Calculated properties

Formula; Space group; Case; measured; Method; Remark; Result
NaS2; I-42d; neutral vacant Na site (6-fold site), in the sodium-rich limit, using a cell of 24 atoms; -; PBEsol+D3(BJ); doubtful: it includes the strain energy of another functional's geometry; E_form 3.1 eV
CuGaO8W2; P2; substitutional N on the O site (site 3 of 4), 12.5% N doping; -; DFT (PBEsol); -; "net magnetic moment of the simulation cell (spin only) 1 μB; largest single-site spin moment (m_max) 0.552 μB"
SmTe; P63/mmc; -; -; DFT-LDA; -; volume per atom 32 Å³/atom
CuRu3; Pm-3m; -; -; vdW-DF-cx; doubtful: it includes the strain energy of another functional's geometry; formation enthalpy 0.4 eV per atom
KRb3Se2Br6Cl6; R3m; -; -; PBE+D3; doubtful: it includes the strain energy of another functional's geometry; formation enthalpy -1.5 eV per atom
Ag; Fm-3m; (001) surface, t_film = 6.1 Å; work function = 4.64 eV (fcc, single crystal, (001) face); rev-vdW-DF2; -; workfunction 4.6 eV
Ti4SiPd; P-6m2; (11-20) surface, 6.7 Å film; -; DFT (PBEsol); -; electronic DOS in a window of about ±0.2 eV centered on the Fermi energy 1.689 states/eV per atom
CoNiSi4; P4/mmm; substitutional Fe on the Co site, 1 of 4 replaced; -; DFT (PBEsol); -; energy of substitution 0.4 eV
ordered GaSe0.75S0.25; Imm2; neutral vacant Ga site (site 1 of 4), pure-element reservoirs, 32-atom supercell; -; SevenNet-0+D3(BJ) (machine-learned potential); -; E_form 2.0 eV
Al2CoNi2Ti; Amm2; -; -; DFT (PBEsol); -; formation enthalpy -0.6 eV per atom
CaLi2Si; P4/mmm; -; -; DFT (PBE); -; formation enthalpy 0.0 eV per atom
C40 Si2Ta; -; (0001) surface, t_film = 10.9 Å; -; revPBE; doubtful: it includes the strain energy of another functional's geometry; surface energy γ 2.2 J m-2
WC-type NTa; -; (11-20) surface, t_film = 8.8 Å; -; DFT (PBE); doubtful: it includes the strain energy of another functional's geometry; surface energy γ 3.1 J m-2
Cr2Te4V; C2/m; (001) surface, t_film = 12.3 Å; -; PET-OMat-S (machine-learned potential); -; surface energy γ 0.8 J m-2
ordered Hf0.5Zr0.5SiO4; I-4; neutral vacant Si site (site 2 of 2), 60-atom simulation cell; -; hybrid DFT (HSE06); -; "computed width of the largest electronic gap close to EF 3.128 eV; computed energy gap between occupied and unoccupied states 2.544 eV; net magnetic moment of the simulation cell (spin only) 4 μB; largest single-site spin moment (m_max) 0.758 μB"
cubic perovskite BaO3Pb; -; -; -; DFT (PBEsol); -; "Voigt–Reuss–Hill shear modulus 66.17 GPa; Hill-averaged Young's modulus 165.9 GPa; C11 226.4 GPa; C12 55.23 GPa; C44 55.68 GPa"